First-principles data

PET-OMat-S (machine-learned potential) predicts that cubic ordered HfRu₂Sn₀.₂₅Ge₀.₇₅ (Pm-3m, cubic) has a shear modulus (Hill average) of 102.0 GPa, a Young's modulus (Hill average) of 262.4 GPa, an elastic constant C11 of 359.5 GPa, an elastic constant C12 of 127.4 GPa, an elastic constant C44 of 93.59 GPa and a Poisson's ratio (Hill average) of 0.286.

MACE-MPA-0 (machine-learned potential) predicts that monoclinic Ta₂NbW₈ (C2/m, monoclinic) has a shear modulus (Hill average) of 124.6 GPa, a Young's modulus (Hill average) of 332.4 GPa, a Poisson's ratio (Hill average) of 0.334, a longitudinal speed of sound in a polycrystal of 5.340 km/s, a transverse speed of sound in a polycrystal of 2.667 km/s and an elastic Debye temperature of 349.2 K.

DFT-r2SCAN predicts that tetragonal ordered BaZr₀.₅Ti₀.₅N₂ (P4mm, tetragonal) has a shear modulus (Hill average) of 45.96 GPa, a Young's modulus (Hill average) of 120.8 GPa, an elastic constant C11 of 176.4 GPa, an elastic constant C12 of 121.9 GPa and an elastic constant C13 of 72.22 GPa.

PET-OMat-S (machine-learned potential) gives tetragonal GdScGa (I4/mmm, tetragonal) a shear modulus (Hill average) of 28.39 GPa, a Young's modulus (Hill average) of 72.31 GPa, an elastic constant C11 of 75.98 GPa, an elastic constant C12 of 40.43 GPa, an elastic constant C13 of 38.59 GPa and an elastic constant C33 of 93.46 GPa.

DFT-r2SCAN predicts that tetragonal B₂PSb (I-42d, tetragonal) (with the lattice vectors of B₂PAs) has a shear modulus (Hill average) of 150.4 GPa, a Young's modulus (Hill average) of 369.4 GPa, an elastic constant C11 of 374.5 GPa, an elastic constant C12 of 152.5 GPa and an elastic constant C13 of 152.3 GPa.

PET-MAD-S 1.6+D3(BJ) (machine-learned potential) gives C4H4BI3N2 (P-1) a shear modulus (Hill average) of 6.46 GPa, a Young's modulus (Hill average) of 16.03 GPa and a Poisson's ratio (Hill average) of 0.241.

MACE-MPA-0 (machine-learned potential) gives triclinic ordered BeGeP₀.₅Sb₀.₅As (P1, triclinic) (P1 configuration, 58% heteroatomic pairs) a shear modulus (Hill average) of 36.11 GPa, a Young's modulus (Hill average) of 92.17 GPa, a highest zone-centre vibration of the computed cell of 539.4 cm⁻¹, an energy relative to the C2 order of 18.08 meV/atom, a Poisson's ratio (Hill average) of 0.276 and a longitudinal speed of sound in a polycrystal of 5.007 km/s.

MACE-MPA-0 (machine-learned potential) gives trigonal ordered Hf₁.₅Ti₀.₅TaN₃ (P3m1, trigonal) a shear modulus (Hill average) of 162.1 GPa, a Young's modulus (Hill average) of 411.5 GPa, an elastic constant C11 of 556.2 GPa, an elastic constant C12 of 201.6 GPa, an elastic constant C13 of 164.7 GPa and an elastic constant C33 of 504.5 GPa.

PET-OMAD-S (machine-learned potential) gives hexagonal Zr₆GaSi (P-6m2, hexagonal) a shear modulus (Hill average) of 24.69 GPa, a Young's modulus (Hill average) of 68.83 GPa, an elastic constant C11 of 134.4 GPa, an elastic constant C12 of 119.2 GPa, an elastic constant C13 of 69.71 GPa and an elastic constant C33 of 184.5 GPa.

MACE-MPA-0 (machine-learned potential) predicts that monoclinic Co₂PtFe₈ (C2/m, monoclinic) has a shear modulus (Hill average) of 85.50 GPa, a Young's modulus (Hill average) of 225.4 GPa, a Poisson's ratio (Hill average) of 0.318, a longitudinal speed of sound in a polycrystal of 5.857 km/s, a transverse speed of sound in a polycrystal of 3.024 km/s and an elastic Debye temperature of 437.1 K.

Stillinger-Weber (force field) gives trigonal Hg₂CdSeTe₂ (P3m1, trigonal) a shear modulus (Hill average) of 18.17 GPa, a Young's modulus (Hill average) of 48.13 GPa, an elastic constant C11 of 71.81 GPa, an elastic constant C12 of 33.07 GPa, an elastic constant C13 of 31.39 GPa and an elastic constant C33 of 75.73 GPa.

PET-MAD-S 1.6 (machine-learned potential) predicts that tetragonal BaCaPt (P4/nmm, tetragonal) has a shear modulus (Hill average) of 14.63 GPa, a Young's modulus (Hill average) of 38.95 GPa, an elastic constant C11 of 59.24 GPa, an elastic constant C12 of 25.44 GPa, an elastic constant C13 of 32.20 GPa and an elastic constant C33 of 48.16 GPa.

DFT-PBEsol predicts that monoclinic BiSbSeTe₂ (C2, monoclinic) has a shear modulus (Hill average) of 7.00 GPa, a Young's modulus (Hill average) of 19.30 GPa, a Poisson's ratio (Hill average) of 0.378, a longitudinal speed of sound in a polycrystal of 2.221 km/s, a transverse speed of sound in a polycrystal of 0.983 km/s and an elastic Debye temperature of 105.8 K.

PET-MAD-S 1.6 (machine-learned potential) gives tetragonal BiSbO₄ (I4₁/amd, tetragonal) a shear modulus (Hill average) of 35.57 GPa, a Young's modulus (Hill average) of 96.26 GPa, an elastic constant C11 of 193.1 GPa, an elastic constant C12 of 48.04 GPa, an elastic constant C13 of 75.52 GPa and an elastic constant C33 of 202.6 GPa.

PET-OMAD-S+D3(BJ) (machine-learned potential) gives CsCdCl2Br (P4/mmm) a shear modulus (Hill average) of 16.47 GPa, a Young's modulus (Hill average) of 42.87 GPa, an elastic constant C11 of 68.65 GPa, an elastic constant C12 of 21.38 GPa, an elastic constant C13 of 19.07 GPa and an elastic constant C33 of 67.15 GPa.

PET-OMat-S (machine-learned potential) gives trigonal VMo₂ (P-3m1, trigonal) a shear modulus (Hill average) of 83.37 GPa, a Young's modulus (Hill average) of 223.3 GPa, an energy relative to the I4/mmm structure of 11.15 meV/atom, a Poisson's ratio (Hill average) of 0.339, a longitudinal speed of sound in a polycrystal of 6.177 km/s and a transverse speed of sound in a polycrystal of 3.047 km/s.

SevenNet-l3i5 (machine-learned potential) gives triclinic Cu₂CdSnSeS₃ (P1, triclinic) a shear modulus (Hill average) of 18.00 GPa, a Young's modulus (Hill average) of 49.09 GPa, a Poisson's ratio (Hill average) of 0.363, a longitudinal speed of sound in a polycrystal of 4.140 km/s, a transverse speed of sound in a polycrystal of 1.918 km/s and an elastic Debye temperature of 227.4 K.

SevenNet-l3i5 (machine-learned potential) predicts that monoclinic Cu₅AuAgIn₅ (Cm, monoclinic) has a shear modulus (Hill average) of 17.86 GPa, a Young's modulus (Hill average) of 49.50 GPa, a Poisson's ratio (Hill average) of 0.386, a longitudinal speed of sound in a polycrystal of 3.343 km/s, a transverse speed of sound in a polycrystal of 1.441 km/s and an elastic Debye temperature of 180.8 K.

PET-MAD-S 1.6 (machine-learned potential) predicts that tetragonal B₂PN (I-42d, tetragonal) has a shear modulus (Hill average) of 221.3 GPa, a Young's modulus (Hill average) of 506.8 GPa, an elastic constant C11 of 495.2 GPa, an elastic constant C12 of 106.9 GPa, an elastic constant C13 of 120.3 GPa and an elastic constant C33 of 457.1 GPa.

DFT-PBEsol predicts that tetragonal MgCoNi₂B (P4/mmm, tetragonal) has a shear modulus (Hill average) of 88.01 GPa, a Young's modulus (Hill average) of 226.0 GPa, an elastic constant C11 of 376.9 GPa, an elastic constant C12 of 66.12 GPa, an elastic constant C13 of 72.82 GPa and an elastic constant C33 of 393.7 GPa.

DFT-PBEsol gives BaSrAgBi (F-43m) a shear modulus (Hill average) of 19.29 GPa, a Young's modulus (Hill average) of 48.55 GPa, an elastic constant C11 of 62.39 GPa, an elastic constant C12 of 19.01 GPa, an elastic constant C44 of 17.84 GPa and a Poisson's ratio (Hill average) of 0.258.

PET-MAD-S 1.6 (machine-learned potential) predicts that orthorhombic ordered PbSn₂Zn₀.₅Cd₀.₅Te₄ (Fmmm, orthorhombic) has a shear modulus (Hill average) of 19.12 GPa, a Young's modulus (Hill average) of 49.30 GPa, a Poisson's ratio (Hill average) of 0.289, a longitudinal speed of sound in a polycrystal of 3.054 km/s, a transverse speed of sound in a polycrystal of 1.664 km/s and an elastic Debye temperature of 175.2 K.

PET-MAD-S 1.6 (machine-learned potential) gives rhombohedral K₅H₄Br (R-3m, rhombohedral) a shear modulus (Hill average) of 10.86 GPa, a Young's modulus (Hill average) of 25.96 GPa, an elastic constant C11 of 27.14 GPa, an elastic constant C12 of 6.78 GPa, an elastic constant C13 of 8.80 GPa and an elastic constant C33 of 24.85 GPa.

PET-OMAD-S (machine-learned potential) predicts that rhombohedral W₂MoSi₅C₈ (R3m, rhombohedral) has a shear modulus (Hill average) of 90.82 GPa, a Young's modulus (Hill average) of 239.4 GPa, an elastic constant C11 of 355.8 GPa, an elastic constant C12 of 135.9 GPa, an elastic constant C13 of 136.9 GPa and an elastic constant C33 of 455.5 GPa.

EAM (force field) predicts that Mg2Au3Ag4 (C2/m) has a shear modulus (Hill average) of 23.25 GPa, a Young's modulus (Hill average) of 64.61 GPa, a Poisson's ratio (Hill average) of 0.390, a longitudinal speed of sound in a polycrystal of 3.397 km/s, a transverse speed of sound in a polycrystal of 1.445 km/s and an elastic Debye temperature of 186.5 K.

DFT-PBEsol predicts that orthorhombic MnFe₂B₄ (Immm, orthorhombic) has a shear modulus (Hill average) of 167.9 GPa, a Young's modulus (Hill average) of 420.2 GPa, a Poisson's ratio (Hill average) of 0.251, a longitudinal speed of sound in a polycrystal of 8.750 km/s, a transverse speed of sound in a polycrystal of 5.043 km/s and an elastic Debye temperature of 850.1 K.

PET-OMat-S (machine-learned potential) predicts that tetragonal VPt₅Ag₂ (I4/mmm, tetragonal) has a shear modulus (Hill average) of 60.49 GPa, a Young's modulus (Hill average) of 163.2 GPa, an elastic constant C11 of 245.6 GPa, an elastic constant C12 of 152.3 GPa, an elastic constant C13 of 151.9 GPa and an elastic constant C33 of 220.8 GPa.

DFT-r2SCAN gives GdIG (Gd₃Fe₅O₁₂) a shear modulus (Hill average) of 71.78 GPa, a Young's modulus (Hill average) of 188.0 GPa, an elastic constant C11 of 264.4 GPa, an elastic constant C12 of 114.5 GPa, an elastic constant C44 of 69.71 GPa and a largest spin moment on one atom of 6.957 μB. Experiment gives it a C11 of 273.1 GPa (garnet, 298 K), a C12 of 125 GPa (garnet, 298 K) and a C44 of 74.1 GPa (garnet, 298 K).

PET-OMat-S+D3(BJ) (machine-learned potential) predicts that monoclinic HfSn₂PtSe₈ (P2/m, monoclinic) has a shear modulus (Hill average) of 18.35 GPa, a Young's modulus (Hill average) of 47.33 GPa and a Poisson's ratio (Hill average) of 0.290.

PET-OMAD-S (machine-learned potential) predicts that triclinic Mg₃ZnHg₂S₄Se₂ (P1, triclinic) has a shear modulus (Hill average) of 17.08 GPa, a Young's modulus (Hill average) of 46.55 GPa, a Poisson's ratio (Hill average) of 0.362, a longitudinal speed of sound in a polycrystal of 4.064 km/s, a transverse speed of sound in a polycrystal of 1.887 km/s and an elastic Debye temperature of 219.9 K.

DFT-HSE06 gives cubic ordered MgCd₀.₂₅Hg₀.₇₅LaIn (P-43m, cubic) (remark: doubtful: differences from other cells or methods may come from unequal k-meshes, smearings or other settings) a shear modulus (Hill average) of 14.39 GPa, a Young's modulus (Hill average) of 39.40 GPa, an elastic constant C11 of 65.61 GPa, an elastic constant C12 of 42.58 GPa and an elastic constant C44 of 16.69 GPa.

SevenNet-0 (machine-learned potential) predicts that rhombohedral Be₃HgZn₃Te₇ (R3m, rhombohedral) has a shear modulus (Hill average) of 14.63 GPa, a Young's modulus (Hill average) of 39.72 GPa, an elastic constant C11 of 68.69 GPa, an elastic constant C12 of 36.65 GPa, an elastic constant C13 of 32.01 GPa and an elastic constant C33 of 79.77 GPa.